Ni-Au-Sn compound NiAuSn2 (space group P-3m1), (01-11) face, NM calculation by LDA -> surface energy per unit area 1.25 J m⁻²
Sc2GeSe4 (space group Fd-3m), (310) face by r²SCAN -> surface energy per unit area 0.49 J m⁻²
Lu-Pt compound Lu3Pt4 (space group R-3), (14-50) face by r2SCAN+rVV10 -> surface energy per unit area 1.61 J m⁻²
Bi2Si2O7 (space group C2/m), (20-1) face by r²SCAN -> surface energy per unit area 0.71 J m⁻²
cubic perovskite BaMoO3, (110) face by r²SCAN -> surface energy per unit area 1.40 J m⁻²
yttrium gallium nitride (YGa3N4) (space group Cm), (31-3) face by r²SCAN -> surface energy per unit area 1.17 J m⁻²
zinc bismuth antimonide (Zn3Bi4Sb2) (space group P-1), (100) face by GGA-PBEsol (remark: perhaps lowered by a distortion) -> surface energy per unit area 0.40 J m⁻²
cobalt platinum oxide (CoPt3O6) (space group Cmmm), (021) face by r2SCAN+U+rVV10 -> surface energy per unit area 1.62 J m⁻²